DFT results

ωB97M-V//ωB97X-D3(BJ) predicts that gaseous HCS (name: thioformyl radical) (remark: not checked against measurements) has a vertical ionization energy of 8.42 eV, an E(neutral) − E(anion) with both at the neutral equilibrium geometry of 0.31 eV, an electron affinity E(optimized neutral) − E(optimized anion) of 0.91 eV and a vertical electron detachment energy of the anion of 1.36 eV. ωB97X-D3(BJ) predicts that the pre-reaction adduct in the vapor-phase ligand substitution RhCl(CO)₂ + SiH₃N(CH₃)₂ → Rh(N(CH₃)₂)(CO)₂ + SiH₃Cl (spin singlet) has a r_Si–Cl (bond formed during the reaction) of 3.07 angstrom and a Mayer bond index of the Si-Cl bond that the reaction creates of 0.11.